DFT results

At the r²SCAN+rVV10 level, Ti6CO2 (space group P-31m) shows a volume per atom of 12.3 Å³/atom.
According to SevenNet-l3i5 (machine-learned potential), Ca2MgRhO6 (space group R-3) has a heat of formation of -1.90 eV atom⁻¹.
According to DD-r²SCANH, C8H4N2Se2 (space group P2_1/c) has a calculated band gap E_g of 4.84 eV.
According to GGA-PBEsol, Cr2MoAg12 (space group I4/m) has a density of 10.15 g/cc, an average nearest-neighbour interatomic distance of 2.820 Å, a lattice parameter a of 6.383 Å, a unit-cell parameter c of 12.00 Å and an average Ag-site bond length (12 nearest neighbors) of 2.847 Å.
At the vdW-DF level, TaZnCd2In3 (space group C2/m) (same cell size and shape as VZnCd2In3) shows a D(E) averaged from about 0.2 eV below to about 0.2 eV above E_F of 0.249 states/eV per atom.
According to GGA-PBEsol, MnPt2Ni3 (space group Pmmm) (external pressure of 4 GPa) has a largest Ni–ligand distance in the first coordination shell of 2.708 Å and a relative change in volume ΔV/V_0 of -1.925 %.
At the rVV10 level, C2Cl4N3P (space group Cmcm) (+0.75% (010) biaxial strain) shows a ΔE vs. the undeformed cell of 0.160 meV per atom and a mean in-plane stress σ_∥ (positive = tensile) of 0.174 GPa.
At the HSE06+BSE level, baddeleyite (ZrO2) shows a n_BSE(589 nm) of 2.293. Experiment gives it a refractive index of 2.2 (baddeleyite, at 589 nm).
At the B3LYP level, C4H5NO4S (space group P-1) shows a calculated band gap E_g of 5.31 eV.
According to GGA-PBEsol, Na3Ag3Bi2 (space group R-3m) has an incompressibility of 28 GPa.
According to vdW-DF-cx, C11b NbSi2 has a D(E) averaged from about 0.2 eV below to about 0.2 eV above E_F of 0.317 states/eV per atom and a ⟨v_F⟩ of 6.761 10⁵ m/s.
At the DFT-LDA level, LaNbB4 (space group P6/mmm) shows a D(E) averaged from about 0.2 eV below to about 0.2 eV above E_F of 0.157 states/eV per atom.
At the GGA-PBEsol level, BAl3P2As2 (space group Cmm2) shows an incompressibility of 91 GPa.
At the r2SCAN meta-GGA level, SrAu2Ga2 (space group P4/nmm) shows a volume per atom of 21.4 Å³/atom.
At the r²SCAN-L level, VS2 (space group Fmm2) shows a reflectance (589 nm) of 44.09 %, an index of refraction at 589 nm of 3.615, a k (589 nm) of 2.137, an index of refraction at 193 nm of 1.043 and a k (193 nm) of 1.736.
According to PBEsol+SOC, SrFeAlSe4 (space group P4/nbm) has a D(E) averaged from about 0.4 eV below to about 0.4 eV above E_F of 0.435 states/eV per atom, a largest on-site spin moment of 3.446 Bohr magnetons and a maximum absolute local orbital moment of 0.069 Bohr magnetons.
At the GGA-PBEsol level, Zn6SSeTe4 (space group P3m1) shows a heat of formation of -0.47 eV atom⁻¹.
At the r²SCAN+D3(BJ) level, NiO2 (space group P6_3mc) shows an incompressibility of 80 GPa.
At the r2SCAN meta-GGA level, ScMnIr4 (space group F-43m) (remark: not the ground state) shows a heat of formation of -0.45 eV atom⁻¹.
According to GGA-PBEsol, ordered In0.5Ga0.5Se (space group Fd-3m) has a heat of formation of -0.41 eV atom⁻¹.
According to HSE06 hybrid DFT, Zr3Ir2RhAl3 (space group P-62m) has a heat of formation of -1.08 eV atom⁻¹.
According to GGA-PBEsol, MnCu2Zn (space group P4/mmm) has a heat of formation of 0.05 eV atom⁻¹.
At the SevenNet-l3i5 (machine-learned potential) level, Mn2CoNi3 (space group Cmmm) shows a heat of formation of -0.05 eV atom⁻¹.
According to r2SCAN meta-GGA, LaAlO (space group P4/nmm) (remark: without LO-TO splitting) has a highest-frequency Γ mode without LO–TO splitting of 453 cm^-1.
At the MACE-MPA-0 (machine-learned potential) level, Ta4AlW5 (space group P4/mmm) (+1.2% (100) biaxial strain) shows a ΔE vs. the undeformed cell of 5.949 meV per atom and a mean in-plane stress σ_∥ (positive = tensile) of 4.678 GPa.
At the r²SCAN+D3(BJ) level, C4H10N4O2 (space group P2_1/c) shows a heat of formation of -0.25 eV atom⁻¹.
At the HSE06 hybrid DFT level, Cd3HgZn3S7 (space group R3m) shows a heat of formation of -0.72 eV atom⁻¹.
At the GGA-PBEsol level, CrFe5In2 (space group I4/mmm) shows a net magnetic moment μ of 1.26 μ_B/atom.
At the r2SCAN meta-GGA level, PbS (space group Pm-3m) (external pressure of 6 GPa) shows a lattice parameter a of 3.538 Å, a density of 8.974 g/cc, an average nearest-neighbour interatomic distance of 3.064 Å, a shortest S–neighbor distance in the first coordination shell of 3.064 Å, a largest S–ligand distance in the first coordination shell of 3.064 Å and a relative change in volume ΔV/V_0 of -7.942 %. In experiments on PbS (Fm-3m) at ambient pressure, the density is 7.61 g/cm³ (298 K).
According to PET-OMAD-S (machine-learned potential), Pb3SnS3Se (space group R3m) has a volume per atom of 25.8 Å³/atom.
At the GGA-PBEsol level, Ta3Ti3In2 (space group I4mm) shows an incompressibility of 137 GPa.
According to EAM (force field), mu-phase Ta7Fe6 has a volume per atom of 14.4 Å³/atom.